Simulation summary

Al2GaS3 (C2/m) by DFT (LDA) (remark: doubtful: it includes the strain energy of another functional's geometry) -> enthalpy of mixing ΔH_mix from the C2/m end members GaS and AlS -6.656 meV per atom
AlGa2S3 (No. 8) by PBEsol+D3(BJ) (remark: doubtful: it includes the strain energy of another functional's geometry) -> enthalpy of mixing ΔH_mix from the C2/m end members GaS and AlS -5.861 meV per atom